* Mg1 Pt5 Si1 [P4/mmm]: r²SCAN bulk modulus B 211 GPa
* Ba7 Fe2 Na1 Nb3 O24 Ti3 [R3m]: PBEsol+U lowest eigenvalue of the piezoelectric strain tensor d_3jk (field along polar axis 3) 5.6 pC/N, max. thickness-shear k² 24.2 %, maximum effective transverse piezoelectric coefficient e31,f 4.17 C/m², maximum piezoelectric energy-harvesting FOM (e31,f)²/(ε_0ε_r) 13.4 GPa
* chalcopyrite BeSiAs2: r²SCAN net magnetization 0.00 μ_B/atom
* Ag3 Au2 K1 [P6/mmm], (11-21) slab: r²SCAN E_vac − E_F 3.63 eV
* K1 O2 Sb1 [Pbcm]: HSE calculated minimum vertical gap between the valence and conduction bands 3.75 eV
* Cu1 Mg2 [Fddd]: r2SCAN+rVV10 ρ 3.53 g/cm3, energy above the lowest-energy combination of other phases -25 meV/atom, E_coh per atom 2.67 eV/atom, N(E_F) 0.28 per eV per atom
* ZnO [P42/mnm]: r²SCAN calculated electronic band gap 1.20 eV [measured: ZnO (adamantine, P63mc): band gap 3.3 eV (300 K)]
* Zn2CoMn9N12 [Fmmm]: r²SCAN V/N 9.1 A^3/atom